DFT results

According to LDA on r2SCAN+rVV10 geometries, a short-circuited Mo(110)/HfO2(001)/Mo(110) capacitor with a polar Pca2_1 film (8 cation planes thick, bcc Mo strained to fit the film, abrupt single-domain model, polarization counted from cubic fluorite, with 1/2 O removed for each outermost cation at its top interface, polarized away from the top interface) (remark: not checked against measurements; includes any change in the interface's reconstruction) has an energy change from the stoichiometric interface (relative to O2 at 0 K, uncorrected) of 4.71 eV per O removed.